Computed values

Within r²SCAN+rVV10, SnIn3Se6 in #11 (remark: elastically unstable) is found to have a 11 component of the elastic stiffness tensor in Voigt notation of 51.3 GPa, a 12 component of the elastic stiffness tensor in Voigt notation of 19.3 GPa, a 13 component of the elastic stiffness tensor in Voigt notation of 15.8 GPa, a 22 component of the elastic stiffness tensor in Voigt notation of 109 GPa, a 23 component of the elastic stiffness tensor in Voigt notation of 21.6 GPa and a 33 component of the elastic stiffness tensor in Voigt notation of 40.3 GPa.